Calculated properties

According to r²SCAN, Ta₈Nb₂Pd [C2/m, #12] (+1.6% axial strain in the [010] direction) has an electronic density of states near the Fermi level (within about 0.4 eV) of 0.928 states/eV per atom, a ΔE vs. the undeformed cell of 2.272 meV atom⁻¹ and an applied uniaxial stress (σ > 0 for tension) of 2.578 GPa.

At the optB88-vdW level, La₃Pd₄Si₄ [Immm, #71] shows an electronic density of states near the Fermi level (within about 0.4 eV) of 0.666 states/eV per atom.

At the PBEsol level, Co₃Ga₂Al [I4/mmm, #139] (ordering with I4/mmm symmetry, 67% of pairs unlike) shows an electronic density of states near the Fermi level (within about 0.4 eV) of 0.585 states/eV per atom and an energy relative to the P4/mmm ordering of 0.112 meV atom⁻¹.

At the PBEsol level, FeAu₉Zn₂ [P4/mmm, #123] shows an electronic density of states near the Fermi level (within about 0.4 eV) of 0.621 states/eV per atom, a spin polarization near E_F of -44.84 % and a largest local spin magnetic moment μ_spin of 3.036 Bohr magnetons.

At the HSE06 level, HfAlNbN3 [P3m1] shows an electronic density of states near the Fermi level (within about 0.4 eV) of 0.148 states/eV per atom.

According to LDA, Ca₃Re₂O₇ [I4/mmm, #139] has an electronic density of states near the Fermi level (within about 0.4 eV) of 0.382 states/eV per atom.

According to LDA, Mn6Zn7 [R-3m] (remark: not the ground state) has an electronic density of states near the Fermi level (within about 0.4 eV) of 0.976 states/eV per atom, a spin polarization near E_F of -39.41 % and a largest local spin magnetic moment μ_spin of 3.249 Bohr magnetons.

According to r²SCAN, BaCa₂Zn₁₁ [Immm, #71] (shear strain of +3.38% between the [001] and [100] directions) has an electronic density of states near the Fermi level (within about 0.4 eV) of 0.332 states/eV per atom, a ΔE vs. the undeformed cell of 1.607 meV atom⁻¹ and a shear stress of 0.789 GPa.